Computed values

| crystal | symmetry | system | functional | remark | result | observed |
|---|---|---|---|---|---|---|
| CoCuGaAs | Pmn21 | Si substituting for Ga, 1 in 8 | PBEsol | - | density of states within about 0.4 eV of the Fermi level 0.453 states/eV per atom | - |
| Pt2Bi3Sb | R-3 | - | PBE | - | density of states within about 0.4 eV of the Fermi level 0.300 states/eV per atom | - |
| epsilon-Cu3Sn(100) surface | Pmmn | 6.4 Å film | MACE-MPA-0 (machine-learned potential) | - | surface energy 0.79 J/m2 | - |
| InGa2AlSb3As | Cm | - | PBE | - | energy of formation -0.16 eV/atom | - |
| Ir2PtCu2Al3 | Cmm2 | substitutional Mn impurity at the Pt site, 1 in 4 | PBE | - | density of states within about 0.4 eV of the Fermi level 0.413 states/eV per atom; spin polarisation near the Fermi level -2.33 %; net spin moment of the cell 3.694 μB; largest spin moment on one atom 3.315 μB | - |
| In3AlGa2S2Se4 | Cm | - | PBEsol+D3(BJ) | doubtful: it includes the strain energy of another functional's geometry | energy of formation -0.53 eV/atom | - |
| InGa5As6(010) surface | Cm | 18.6 Å film | PBE | - | electron affinity 4.33 eV | - |
| 3R-MoSe2 | - | sheet, 2 layers | LDA | doubtful | electron affinity 4.22 eV | - |
| argutite (GeO2) | - | (100) surface, 6.7 Å film | HSE06 | - | ionization energy 9.69 eV | - |
| TiV3O8 | C2/m | - | RPBE | - | computed band gap 0.00 eV | - |
| B6P5N | P31m | - | LDA | doubtful: it includes the strain energy of another functional's geometry | energy of formation -0.45 eV/atom | - |
| GeSc2SeTe3(100) surface | Imm2 | 8.7 Å film | LDA | doubtful: it includes the strain energy of another functional's geometry | surface energy 0.33 J/m2 | - |
| zincblende AlP(110) surface | - | 11.6 Å film | r2SCAN | - | computed band gap 1.62 eV | bulk AlP (F-43m): band gap 2.45 eV (300 K) |
| Sc2GaN3 | P-3m1 | substitutional Cd impurity at the Ga site, 1 in 4 | HSE06 | - | computed widest gap near the Fermi level 1.696 eV; computed gap between filled and empty levels 0.000 eV | - |
| TiSTe | P3m1 | sheet, 2 layers | LDA | - | density of states within about 0.2 eV of the Fermi level 0.452 states/eV per atom | - |
| YSc4N5 | R-3m | substitutional O impurity at the N site (site 2 of 3), 1 in 15 | PBE | - | substitution energy -3.20 eV | - |